According to r²SCAN+SOC, InTe [I4/mcm] has a lowest q = 0 optical phonon frequency ν$_{opt}$ (minus sign if imaginary) of -36.22 cm-1.
At the PET-OMat-S (machine-learned potential) level, InGa$_{3}$Sb$_{2}$As$_{2}$ [Amm2, No. 38] shows a lowest q = 0 optical phonon frequency ν$_{opt}$ (minus sign if imaginary) of 34.19 cm-1.
At the GFN1-xTB (tight binding) level, SnSi5 [Cmc21] shows a lowest q = 0 optical phonon frequency ν$_{opt}$ (minus sign if imaginary) of 34.07 cm-1.
At the PBE level, NbTa [P4/mmm, No. 123] shows a lowest q = 0 optical phonon frequency ν$_{opt}$ (minus sign if imaginary) of 115.5 cm-1.